A S substitutional on P (SP) (site 1 of 3) in W2P3 in C2/m (1 out of 18) was studied in r²SCAN, where its density of electronic states g(E) within roughly 0.4 eV on either side of the Fermi level equals 0.333 states/eV per atom.

the CaHSBr (11-20) surface in P6_3mc (4.3 Å thick) was studied in HSE06, where its theoretical direct band gap equals 5.417 eV.

Within LDA, Co3Ni2Si5 in P4/mmm is found to have a theoretical bandgap of 0.0 eV.

the Cd3S2Te (100) surface in Imm2 (4.3 Å thick) was studied in EV93, where its E_vac − E_CBM equals 3.1 eV.